Calculated properties

At the PET-OMATPES scaled to r²SCAN, in a cluster expansion on structures that the potential relaxed and DFT didn't level, Fe₆Ga₂B (iron gallium boride) [P6̄2m] (pair: Fe Ga) shows an antisite fraction at 1000 K (MLIP cluster expansion scaled to DFT) of 0.0 % and an E_ord (MLIP-CE, scaled to DFT) of 203 meV/atom. At the rev-vdW-DF2 level, LaGeI [P3̄m1] shows a mass density of 5.79 g/cm3, an energy relative to the most stable decomposition products of 12 meV/atom and a Fermi-level density of states of 0.42 per eV per atom. According to r²SCAN+rVV10, Sb₂Te₂S [Pnma] has a volume per atom of 30.0 A^3/atom. According to HSE06, orthorhombic CaVO₃ [Pnma] has a calculated bandgap of 1.66 eV. According to r²SCANh, rocksalt CoO has a highest magnetic moment on any atom of 2.58 μB, a saturation magnetisation μ_0M_s of 0.00 T and a ferromagnetic stabilization energy relative to the lowest competing magnetic order of -77 meV per magnetic atom. In the lab, CoO (Fm-3m) shows an ordered moment of 3.8 μB (for Co, bulk). At the r2SCAN level, Cu2InAlSe2S2 [P1] shows a shear modulus μ of 29 GPa and a tensile modulus of 77 GPa. At the r2SCAN level, a (210) slab of CeIrGe (cerium iridium germanide) [Pnma] shows a surface formation energy of 1.14 J m⁻². According to the study of adsorption in HSE06 (starting from r²SCAN's structures), a (101) slab of Pd₃Ge (palladium germanide) [I4/mcm] (slab: large) has a hybrid-DFT (HSE06) adsorption energy for *S of -0.808 eV.